First-principles data

With r2SCAN+rVV10, we obtain for Cr9Te (P-3m1) a crystallographic density D_x of 6.54 g cm⁻³, an E_compound − E_competing phases of 99 meV atom⁻¹, a cohesive energy of 3.60 eV/atom and an electronic density of states at the Fermi level N(E_F) of 0.42 per eV per atom.

With DFT-r2SCAN, we obtain for VRhGa₂ (P4/mmm, #123) a crystallographic density D_x of 8.59 g cm⁻³, an E_compound − E_competing phases of 37 meV atom⁻¹, a cohesive energy of 4.43 eV/atom and an electronic density of states at the Fermi level N(E_F) of 0.48 per eV per atom.

Calculations on GeV₂O₇ (P2₁/c, #14) with r2SCAN+rVV10 yield a crystallographic density D_x of 3.93 g cm⁻³, an E_compound − E_competing phases of 21 meV atom⁻¹ and a cohesive energy of 5.69 eV/atom.

With DFT-r2SCAN, we obtain for Mg₃Zn₂O₅ (Cmcm, #63) a crystallographic density D_x of 4.97 g cm⁻³, an E_compound − E_competing phases of 37 meV atom⁻¹ and a cohesive energy of 4.63 eV/atom.

With DFT-r2SCAN, we obtain for TiTa₇Fe₄Ir₆Sn₈ (P-4m2, #115) a crystallographic density D_x of 12.77 g cm⁻³, an E_compound − E_competing phases of 48 meV atom⁻¹, a cohesive energy of 6.11 eV/atom and an electronic density of states at the Fermi level N(E_F) of 0.11 per eV per atom.

With DFT-r2SCAN, we obtain for bismuth sesquioxide (P6₃, #173) a crystallographic density D_x of 7.03 g cm⁻³, an E_compound − E_competing phases of 75 meV atom⁻¹ and a cohesive energy of 3.83 eV/atom. In experiments on Bi2O3 (P21/c), the cohesive energy is 1735.6 kJ/mol (298.15 K, enthalpy of atomisation at 298 K). In experiments on Bi2O3 (α, P21/c), the density is 9.4 g/cm³ (X-ray density).

Calculations on GaB (P-3, #147) with DFT-r2SCAN yield a crystallographic density D_x of 5.38 g cm⁻³, an E_compound − E_competing phases of 309 meV atom⁻¹, a cohesive energy of 4.21 eV/atom and an electronic density of states at the Fermi level N(E_F) of 0.23 per eV per atom.

With DFT-r2SCAN, we obtain for LaAuRuO₄ (Pbcm, #57) a crystallographic density D_x of 8.15 g cm⁻³, an E_compound − E_competing phases of 225 meV atom⁻¹, a cohesive energy of 5.30 eV/atom and an electronic density of states at the Fermi level N(E_F) of 0.24 per eV per atom.